Simulation summary

Crystal  Symmetry  System  Functional  Calculated E_g (direct) [eV]
α-MgH2  P42/mnm  geometry optimized with r2SCAN  DD-RSH-CAM  7.08